DFT-r2SCAN run on TiP2S6 in No. 43 finished: rms atomic displacement of titanium per Cartesian direction at 298 K = 0.133 Å, rms atomic displacement of phosphorus per Cartesian direction at 298 K = 0.133 Å, rms atomic displacement of sulfur per Cartesian direction at 298 K = 0.153 Å
r2SCAN + SOC run on MnCrP in No. 189 finished: magnetic anisotropy constant K = 0.28 MJ/m³, magnetocrystalline anisotropy energy = 0.036 meV per magnetic atom
DFT-r2SCAN run on V2Sr2O7 in No. 12, at 300 K finished: a-axis lattice thermal conductivity of a single 100 nm grain = 3.5 W m-1 K-1, lattice contribution to the thermal conductivity along b within one grain of size 100 nm = 1.8 W m-1 K-1, κL along c in a single 100 nm grain = 2.1 W m-1 K-1
DFT-r2SCAN run on BaH2SiP4O14 in No. 2, at 600 K finished: thermal-conductivity-weighted median phonon lifetime = 1.2 ps
r2SCAN + SOC run on Ru3FeHf4 in No. 47 finished: magnetic anisotropy constant K = 0.11 MJ/m³, magnetocrystalline anisotropy energy = 0.093 meV per magnetic atom
r2SCAN + SOC run on CoCa2C in No. 122 finished: Co orbital magnetic moment (spin quantization axis along [0 1 0.20]) = 0.045 Bohr magnetons, Co orbital moment for magnetization along the a axis = 0.045 Bohr magnetons
r2SCAN0 run on A15 GaV3 finished: heat of formation = -0.67 eV per atom
r2SCAN with HSE06 band edges run on ordered Hf0.5Ti0.5O2 in No. 88, Hf monovacancy (V(Hf)) finished: zero-phonon transition energy for electron capture by the q = +1 defect = 3.40 eV, reorganization energy for electron capture by the q = +1 defect = 1.24 eV, free-to-bound emission peak (radiative electron capture, initial q = +1) = 2.16 eV, emission bandwidth at 300 K for electron capture by a center of charge +1 = 0.76 eV
DD-RSH-CAM run on GaZnON in No. 29, O monovacancy (V(O)) (remark: further charges may be stable) finished: (2+/0) level relative to the valence band maximum = 1.85 eV, (2+/0) level's depth below the conduction band minimum = 1.57 eV
r2SCAN + SOC run on MnNi3 in C2/m finished: magnetic anisotropy constant K = 0.41 MJ/m³, magnetocrystalline anisotropy energy = 0.029 meV per magnetic atom, anisotropy field Ba = 0.69 T, magnetic hardness parameter κ = 0.48, theoretical maximum energy product = 436 kJ/m³ [expt.: MnNi3 (L1_2, Pm-3m): magnetic anisotropy constant = 0.03 MJ/m³]
r2SCAN+rVV10 with HSE06 band edges run on GST124(0001)/MgO2H2(0001) heterojunction (remark: this method missed its lab check) finished: conduction band offset of GeSb2Te4 with respect to MgO2H2 = -5.12 eV
GW (G₀W₀@r2SCAN) run on Lu2Ba2O5 in No. 46 finished: computed direct band gap = 4.40 eV, QP renormalization factor Z_CBM = 0.84, computed electronic band gap Eg with SOC included = 4.27 eV, computed direct gap Eg,dir with spin-orbit coupling included = 4.28 eV
r2SCAN + SOC run on IrRuMnSi in No. 216 finished: magnetic anisotropy constant K = -1.29 MJ/m³, magnetocrystalline anisotropy energy = -0.42 meV per magnetic atom
r2SCAN with HSE06 band edges run on Ca3HfZr2N6 in C2/m, Pr on Ca's site, site 2a at 0 0 0, in the growth that favours it most (remark: further charges may be stable) finished: defect formation enthalpy with the Fermi energy at midgap = -0.67 eV
DFT-r2SCAN run on IrRhYB2 in No. 119 finished: Ir NQCC (absolute value) = 404 MHz, highest NQR transition frequency for Ir = 202 MHz
r2SCAN with HSE06 band edges run on HfSrSi3O9 in No. 188, Hf antisite on the Si site (Hf(Si)) finished: (0/-) level's depth below the conduction band minimum = 0.39 eV
r2SCAN + SOC run on MnV2B2 in No. 71 finished: Mn orbital moment for magnetization along the a axis = 0.008 Bohr magnetons, mL(Mn) with spins along the c direction = 0.002 Bohr magnetons
r2SCAN with HSE06 band edges run on Nb3TaLi4O12 in No. 146, Tm-for-Li substitution (Tm(Li)), site 3a at 0 0 0.5, in the growth that favours it most (remark: further charges may be stable) finished: defect formation enthalpy with the Fermi energy at midgap = -1.69 eV
DFT-r2SCAN run on TaLiTeO6 in No. 146 finished: root mean square atomic displacement (Li, ∥ c, 298 K) = 0.147 Å, rms vibrational amplitude of lithium in a direction perpendicular to c at 298 K = 0.102 Å, root mean square atomic displacement (Ta, ∥ c, 298 K) = 0.052 Å, rms vibrational amplitude of tantalum in a direction perpendicular to c at 298 K = 0.052 Å, root mean square atomic displacement (Te, ∥ c, 298 K) = 0.047 Å, rms vibrational amplitude of tellurium in a direction perpendicular to c at 298 K = 0.050 Å
DFT-r2SCAN run on AmK2TeO6 in No. 225 finished: number of electrons in occupied 3p states per K atom = 6.0, potassium 3p band centre (filled states only, valence band top at zero) = -11.88 eV, number of electrons in occupied 6d states per Am atom = 1.5, americium 6d band centre (filled states only, valence band top at zero) = -3.43 eV, number of electrons in occupied 5f states per Am atom = 5.9, americium 5f band centre (filled states only, valence band top at zero) = -1.28 eV
r2SCAN+rVV10 run on C3H10Br3HgN in No. 14 finished: main component Vzz of the EFG tensor at Hg = 35.3 ×10²¹ V/m², asymmetry parameter η of the Hg EFG tensor = 0.19
DFT-r2SCAN run on Ca5Ag2Au in I4/mcm, 197Au Mössbauer spectrum finished: ΔEQ(Au) = -1.04 mm/s, main component Vzz of the EFG tensor at Au = -9.76 ×10²¹ V/m², asymmetry parameter η of the Au EFG tensor = 0.00
r2SCAN+rVV10 run on niobium phosphide (001) deposited on protactinium nitride (100) (remark: the work of separation and contact potential missed their lab checks) finished: W_sep = 3.51 J m-2, work function of NbP minus that of PaN = 1.95 eV
r2SCAN + SOC run on VCuP2S6 in No. 1 finished: V orbital magnetic moment (spin quantization axis along [−0.47 0.87 1]) = -0.033 Bohr magnetons, V orbital magnetic moment (spin quantization axis along [1 −0.43 0.03]) = -0.028 Bohr magnetons
DD-RSH-CAM run on BiCa2F in No. 14, F antisite on the Bi site (F(Bi)) (remark: further charges may be stable) finished: (2+/+) level relative to the valence band maximum = 0.72 eV, (2+/+) level's depth below the conduction band minimum = 1.03 eV, (+/0) level relative to the valence band maximum = 1.28 eV, (+/0) level's depth below the conduction band minimum = 0.47 eV
DFT-r2SCAN run on AuCuSrP in No. 129, 197Au Mössbauer spectrum finished: ΔEQ(Au) = 4.22 mm/s, main component Vzz of the EFG tensor at Au = 39.8 ×10²¹ V/m², asymmetry parameter η of the Au EFG tensor = 0.00
r2SCAN+U run on EuLi2GeO4 in No. 121 finished: Curie point = 1.7 K, mean-field critical temperature = 2.2 K, θCW = 2.2 K, spin wave (SW) bandwidth WSW = 0.37 meV, magnon stiffness constant D = 0.62 meV Å², exchange stiffness coefficient = 0.02 pJ/m
DFT-r2SCAN run on IrHg2Li2O6 in No. 12 finished: Hg NQCC (absolute value) = 618 MHz, highest NQR transition frequency for Hg = 310 MHz, main component Vzz of the EFG tensor at Ir = 28.2 ×10²¹ V/m², asymmetry parameter η of the Ir EFG tensor = 0.34, Ir NQCC (absolute value) = 557 MHz, highest NQR transition frequency for Ir = 284 MHz
HSE06 + SOC run on SrNiTeO6 in P312, holes (remark: The holes are so heavy that they may hop rather than move in bands, which the calculation assumes) finished: highest power factor normalised by the relaxation time at 300 K = 14 ×10¹⁰ W/(m K² s), highest power factor normalised by the relaxation time at 600 K = 19 ×10¹⁰ W/(m K² s), highest power factor normalised by the relaxation time at 900 K = 19 ×10¹⁰ W/(m K² s)
r2SCAN + SOC run on MnFe4 in Fmmm finished: orbital magnetic moment of manganese with spins along the b axis = 0.004 Bohr magnetons, Mn orbital moment for magnetization along the a axis = 0.004 Bohr magnetons
r2SCAN with HSE06 band edges run on low-temperature WLa2O6, Co-for-W substitution (Co(W)), site 4a at 0.05 0.73 0.82, in the growth that favours it most (remark: further charges may be stable) finished: E_form at the VBM (q = -4) = 12.07 eV
DFT-HSE06 run on NaLi4Ag3F12 in Im-3 finished: magnitude of the largest Ag magnetic moment within atomic spheres = 0.48 Bohr magnetons